Fe₄CoNi₃B₄ (Amm2) / HSE / density of electronic states g(E) within roughly 0.4 eV on either side of the Fermi level 0.278 states/eV per atom / spin polarisation near the Fermi level -30.99 % / maximum local spin moment 2.800 μB
Ge₃Sb₂Se₃Te₃ (Cm) / OFR2 / density of electronic states g(E) within roughly 0.4 eV on either side of the Fermi level 0.240 states/eV per atom